Computed values

PBE0-D3(BJ)//ωB97X-D3(BJ) run on the gas-phase ion-pair formation e⁻ + GaMe2(NSi2H6) → GaMe(NSi2H6)⁺ + CH3⁻ + e⁻ (remark: not checked against measurements) finished: thermochemical threshold at 0 K = 9.47 eV
PBE0-D3(BJ)//ωB97X-D3(BJ) run on gas-phase dissociative electron attachment e⁻ + AlH(NEt2) → Al(NEt2) + H⁻ (remark: not checked against measurements) finished: thermochemical threshold at 0 K = 1.21 eV